{"compound": "ZrO2(-111) (monoclinic, hydroxylated, bridging OH at 4.5 nm⁻²)", "system": "C atom (in C4H9S; bonded to 3 H and C) of reacted BuSH (split into C4H9S (on Zr) and H (on O)), coverage 0.75 per nm²", "method": "PBEsol ΔSCF on r2SCAN+rVV10 geometries", "remark": "not checked against measurements; other products may be lower", "core-level C 1s binding-energy shift (relative to C bonded to 3 H and C in gaseous BuSH) [eV]": -1.52}
{"compound": "Al(CH3)3 on the CH3-modified RuAl(100) slab (aluminum termination, initial CH3 surface density 6.5 per nm²)", "system": "1.07 nm² cell", "method": "optB88-vdW//rev-vdW-DF2", "remark": "the same calculation in rev-vdW-DF2 missed its lab check on clean surfaces", "surface binding energy of the adsorbate, E_b (negative if bound) [eV]": -0.59}